First-principles data

Crystal	Case	Method	Remark	Areal density of contacts from the film's Sc to the electrode's Zr [per nm²]	Shortest length of contacts from the film's Sc to the electrode's Zr [Å]	Mean length of contacts from the film's Sc to the electrode's Zr [Å]
wurtzite Al₀.₆₇Sc₀.₃₃N(0001) sandwiched between short-circuited B-terminated ZrB₂(0001) electrodes	8 cation planes thick, ordered alloy with zigzag chains of the rarer cation, AlB2-type ZrB2 strained to fit the film, abrupt single-domain model, at the interface that the polarization points away from	r²SCAN+rVV10	not checked against measurements	3.6	3.56	3.56